Computed values

Formula & System & Functional & Remark & Core-level Ga 2p binding-energy shift (relative to its element's mean in the defect-free film) [eV] \\
\hline
amorphous ternary oxide containing indium and gallium in a mole ratio of 1 to 2 & Ga atom (with a share of the trapped electrons; neighbours O at 1.82, 1.96 and 2.01 Å; nearest metal In at 2.64 Å; 1.63 Å from the defect) at an O vacancy (charge 0; the missing O was bonded to 2 In and 1 Ga; nearest metals Ga at 1.6 Å, In at 1.7 Å, In at 2.7 Å, In at 2.9 Å and Ga at 3.4 Å) & LAK ΔSCF on r²SCAN geometries & not checked against measurements; a learned potential made the glass & -0.47 \\